Simulation summary

With r2SCAN+rVV10, we obtain for CdAgTlSe2 [I-4m2, tetragonal] a shear modulus of elasticity of 11.9 GPa and a modulus of elasticity of 32.3 GPa.

With GGA-PBE, we obtain for Ga2NiNd [Cmmm, orthorhombic] a shear modulus of elasticity of 48.2 GPa and a modulus of elasticity of 123 GPa.

Calculations on CoThSi [I41md, tetragonal] with r²SCAN yield a shear modulus of elasticity of 28 GPa and a modulus of elasticity of 78 GPa.

Calculations on CoNbB2 [Pnma, orthorhombic] with GGA-PBE yield a shear modulus of elasticity of 173 GPa and a modulus of elasticity of 431 GPa.

Calculations on Be3Li2GeN4 [P-3m1, trigonal] with r²SCAN yield a shear modulus of elasticity of 90 GPa and a modulus of elasticity of 218 GPa.

With r²SCAN, we obtain for GaNi4Ge [Pmn21, orthorhombic] a shear modulus of elasticity of 69 GPa and a modulus of elasticity of 186 GPa.

With r2SCAN+rVV10, we obtain for Bi2Cs3Cl6F3 [P-3m1, trigonal] a shear modulus of elasticity of 11 GPa and a modulus of elasticity of 28 GPa.

With r2SCAN+rVV10, we obtain for thallium bismuth telluride (TlBiTe2) [P63/mmc, hexagonal] a shear modulus of elasticity of 17 GPa and a modulus of elasticity of 45 GPa.